HSE06 ΔSCF on r2SCAN+rVV10 geometries gives a surface Al atom (bonded to 6 O; 2.8 Å below the surface's top heavy atom) of amorphous Al2O3 with a surface OH density of 7.2 nm⁻² (remark: one small patch, and a learned potential made the glass; the surface is metastable, as it has a lower form) an E_B(Al 2p3/2) − E_B(substrate Al 2p3/2) of 0.46 eV. RPBE ΔSCF on r2SCAN+rVV10 geometries predicts that a surface Al atom (bonded to 6 Ru and 3 Al, and to F and C of the adsorbate; 0.1 Å above the adsorbate-free surface's top heavy atom) beside reacted CF (split into C (on Al and Ru) and F (on Al and Ru)) on clean (110)-oriented RuAl surface (coverage 1.00 per nm²) (remark: its lab check passed, but had no case like this; other products may be lower) has an E_B(Al 2p3/2) − E_B(substrate Al 2p3/2) of 1.12 eV. r2SCAN ΔSCF on r2SCAN+rVV10 geometries gives a surface Al atom (bonded to 3 N, and to O of the adsorbate; 0.1 Å above the adsorbate-free surface's top heavy atom) beside intact adsorbed CO2 on clean (10-10)-oriented AlN surface (coverage 1.08 per nm²) (remark: its lab check passed, but had no case like this) an E_B(Al 2p3/2) − E_B(substrate Al 2p3/2) of 0.88 eV, an Al 2p3/2 initial-state shift vs. the substrate line of 0.61 eV and a relaxation contribution to the Al 2p3/2 chemical shift with respect to the substrate peak of 0.27 eV. RPBE ΔSCF on r2SCAN+rVV10 geometries gives a surface Al atom (bonded to 6 Ni and 4 Al, and to Cl of the adsorbate; level with the adsorbate-free surface's top heavy atom) beside reacted SiMeCl3 (split into CH3Cl2Si (on Ni) and Cl (on Al and Ni)) on clean (110)-oriented NiAl surface (coverage 1.08 per nm²) (remark: its lab check passed, but had no case like this; other products may be lower) an E_B(Al 2p3/2) − E_B(substrate Al 2p3/2) of 0.48 eV.